Simulation summary

According to DFT-PBEsol, W<sub>3</sub>Pd<sub>3</sub>SiGe<sub>2</sub> [P-6] (remark: doubtful: the cell and its end members may not have kept one structure) has an energy of mixing ΔE<sub>mix</sub> (reference states: WPdGe and WPdSi, both in space group P-62m) of -12.42 meV per atom.